Calculated properties

We ran r²SCAN on Hf1 Mo1 Ta1 (Amm2, No. 38) and found that its ε$_1$ at 633 nm is 0.45 and its ε″(633 nm) is 31.